DFT results

| Formula | Case | Functional | Remark | Result |
|---|---|---|---|---|
| low-density amorphous InGaZnO₄ (5.53 g/cm³) | O atom (neighbours Ga at 1.83 Å (which has 4 O), Zn at 1.93 Å (4 O), Zn at 1.95 Å (4 O); H at 2.14 Å; 2.14 Å from the defect) at interstitial H (charge 0; as H on metal; nearest metals Zn at 1.8 Å, In at 2.4 Å, Zn at 2.5 Å, In at 2.9 Å and Ga at 3.2 Å) | HSE06 on r2SCAN geometries | a learned potential made the glass; this form is never the stable one in HSE06 | A_iso(¹⁷O) -77.0 MHz; ¹⁷O hyperfine tensor eigenvalue closest to zero -44.0 MHz; intermediate-magnitude principal component of the oxygen-17 hyperfine interaction -45.0 MHz; principal ¹⁷O HFCC (largest in magnitude) -141 MHz |
| HfCp2Me2 adsorbed on Ru(0001), with a quarter layer of O in hcp hollows (2×2) | intact molecule, surface coverage 0.99 nm^-2 | vdW-DF2 | at best metastable, as a reacted form is lower in r2SCAN+rVV10 | minimum C-Ru distance between adsorbate C and surface Ru 2.29 angstrom |
| reaction MoOF4(g) + 7/4 chd(g) → Mo(s) + 5/3 C6H6(g) + 1/2 CO2(g) + 4 HF(g) | chd: 1,3-cyclohexadiene | ωB97M-V with measured sublimation enthalpies | this method missed its lab check | reaction enthalpy at 298 K -0.45 eV |
| aminated monoclinic HfO2(001), with 3.8 bridging NH2 and 3.8 bridging OH per nm², after replacing 2.8 NH2 per nm² by Cl | 1.05 nm² cell | r2SCAN+rVV10 | a rebuilt layer, which a real surface needn't reach; the starting surface has a lower form | back bonds broken per computational cell 3 |
| a-SiO₂ (4.1 F/nm²) | surface O atom (bonded to Si, and to C of the adsorbate; 1.1 Å below the adsorbate-free surface's top heavy atom) beside reacted MeCHO (inserted into a surface Si-O bond), surface coverage 0.69 nm⁻² | r2SCAN+rVV10 | one small patch, and a learned potential made the glass; the surface is metastable, as it has a lower form; other products may be lower | O-Si bond distance 1.60 angstrom; r(O_surf–C_ads) 1.41 angstrom |
| SiHCl₃/RuAl(110) adsorption system with a bare substrate | coverage 1.00 per nm², reacted: split into SiCl2 (on Ru), H (on Ru) and Cl (on Al and Ru), 1 Si-H and 1 Si-Cl bonds opened | r2SCAN+rVV10 | this method missed its lab check; other products may be lower | reactive adsorption energy from the gas (negative if exothermic) -3.54 eV |
| NH₂/H-terminated Si(100)-(2×1) (one of each per dimer, all NH₂ on the same side of the dimer row) | band of the Si-N stretch of NH2 bonded to Si (mixed with the motion of the slab's own bonds; 3 modes per cell) at the reacting site before the step N-H* + MoO2Cl2 → N-MoO2Cl* + HCl, simulation cell of 1.2 nm² | r2SCAN+rVV10 | - | d_avg of the bonds involved in the stretching mode 1.743 angstrom; longitudinal Cartesian force constant between the bonded atoms 19.8 eV/Å²; participation of the named motion in the band 73 % |
| amorphous In₂O₃ | O atom (bonded to 4 In; 3.11 Å from the defect) at an O vacancy holding one H (charge +1; as H on metal; the missing O was bonded to 4 In; nearest metals In at 2.0 Å, In at 2.5 Å, In at 2.6 Å, In at 3.0 Å and In at 3.7 Å) | LAK on r2SCAN geometries | such values missed their lab check; a learned potential made the glass; the sign means little, as η is near 1 | ¹⁷O C_Q -2.83 MHz |
| V_O near the Al₂O₃/4H-SiC(0001) interface | 0.5 Å into the amorphous Al2O3 from interface 2, the C face, (000-1), of 4H-SiC against Al2O3, at a site bonded to 1 Al + 1 C, Fermi level at the VBM of 4H-SiC, against O2 molecules | DFT-r2SCAN | one site in one model; not checked against measurements | ΔH_f (q = +1) 2.96 eV; ΔH_f (q = 0) 2.69 eV |